{"formula": "Pd(111) (clean surface)", "case": "surface Pd atom (bonded to 9 Pd, and to N of the adsorbate; 0.1 Å above the adsorbate-free surface's top heavy atom) beside intact adsorbed pyridine, coverage 0.95 per nm²", "xc": "r²SCAN+rVV10", "lower end of the Pd–Pd bond-length range [Å]": 2.76, "longest Pd–Pd bond length [Å]": 2.84, "substrate–adsorbate bond distance d(Pd–N) [Å]": 2.14}